DFT-r2SCAN gives Pb4 S1 Se1 Te2 (Pmm2) a theoretical bandgap of 0.68 eV.
DFT-PBEsol gives As1 Ba4 Bi1 O8 (Cmmm) a theoretical smallest direct gap of 1.821 eV.
DFT-PBEsol gives Ag1 B1 Cu2 (R3m) (same cell size and shape as Pd2AgB) a (ρλ)_ab of 9.543 10⁻¹⁶ Ω m² and a product of resistivity and electron mean free path along the c direction of 12.48 10⁻¹⁶ Ω m².
HISS predicts that B1 Na1 O4 V1 (I-4) has an average volume per atom of 12.1 A^3/atom.
r2SCAN-L predicts that N4 Ta3 Ti1 (P-6m2) has a theoretical bandgap of 0.00 eV.
DFT-PBEsol gives Ga (Cmcm) (at 6 GPa) a theoretical bandgap of 0.00 eV. In experiments on Ga (Cmce) at ambient pressure, the band gap is 0 eV (a metal, no gap).
rVV10 gives hexagonal Sb2Te (P-3m1) ((0001) plane strained biaxially by +3%) an average volume per atom of 34.5 A^3/atom.
HISS gives Pb2 S3 Zn1 (Immm) (same cell size and shape as Pb2CdS3) a theoretical bandgap of 1.07 eV.
DFT-r2SCAN gives In2 N4 Sc1 Y1 (P-42m) a mean clamped-ion dielectric constant of 6.404 and a mean long-wavelength refractive index of 2.531.
DFT-r2SCAN predicts that Ba2 O6 Sn1 Ta1 (P4/mmm) (-0.75% uniaxial strain parallel to [110]) has a lowest zone-center optical phonon frequency (negative if imaginary) of 70.49 cm^-1.
DFT-PBEsol predicts that Ca1 O6 Sn2 Sr1 (Imm2) (remark: without LO-TO splitting) has a highest-frequency Γ mode without LO–TO splitting of 723 cm^-1.
rev-vdW-DF2 predicts that In2Al2PAs3 (P-4m2) (+2% biaxial strain in the (110) plane) (remark: without LO-TO splitting) has a highest-frequency Γ mode without LO–TO splitting of 359 cm^-1.
DFT-HSE06 gives Rh2 Sc1 Zr1 (P4/mmm) a theoretical bandgap of 0.00 eV.
DFT (LDA) predicts that Co1 Fe2 Sn3 (Cmmm) has an average DOS within approximately ±0.2 eV of the Fermi level of 0.830 states/eV per atom, a spin polarisation near the Fermi level of -53.99 % and a maximum local spin moment of 1.286 Bohr magnetons.
PBEsol+D3(BJ) predicts that Cu4 S1 Se7 Sn2 Zn2 (P1) (remark: doubtful: it includes the strain energy of another functional's geometry) has an E_form of -0.31 eV/atom.
DFT-HSE06 predicts that Ti2VB2 (P4/mbm) (remark: without LO-TO splitting) has a highest-frequency Γ mode without LO–TO splitting of 703 cm^-1.